DFT results

Crystal & Symmetry & Case & Method & Remark & Result \\
\hline
ZnRhCrO4 & P4322 & - & PBE+U & - & maximum site-projected spin moment 2.940 μB \\
monoclinic InGa4P3As2 & #8 & - & PBEsol & - & CBM effective mass 0.06 mₑ \\
tetragonal perovskite TiPbO3 & - & - & GW (G0W0 from PBEsol) & - & calculated band-gap energy 3.88 eV \\
orthorhombic ordered Ge0.25Si0.75 & #31 & (001) plane strained biaxially by -1.5% & Tersoff (force field) & - & mean atomic volume 20.3 Å^3/atom \\
trigonal NbTaSc2N4 & #156 & (11-20) plane strained biaxially by -1.2% & PBE & - & mean atomic volume 10.8 Å^3/atom \\
orthorhombic AlCoIrTi & #47 & - & LDA (VWN) & - & net spin moment 0.16 μB per atom \\
ZrSnS4 & - & sheet, +1% uniaxial strain in its plane, at right angles to a shortest lattice vector & MACE-MPA-0 (machine-learned potential) & - & E_strain 0.756 meV per atom; uniaxial stress (tension positive) 0.596 N/m \\
WSTe & - & 2D slab & PBEsol & doubtful & ⟨d_NN⟩ 2.512 angstrom; height difference Δz between the highest and lowest atoms 3.384 angstrom; lattice constant a 3.313 angstrom; average of the 3 shortest interatomic distances from the W site 2.419 angstrom \\